When CH3OH(ads) → CH2OH(ads) + H(ads) on Ru(10-15) with 0.6 nm⁻² of preadsorbed para-cymene (1.69 nm² cell, cymene: p-cymene) is calculated with RPBE//rev-vdW-DF2 (remark: the search may have missed a lower arrangement of the layer; any barrier to entering the layer is left out), the E_a,app (from the gas-phase reactant) is 0.38 eV.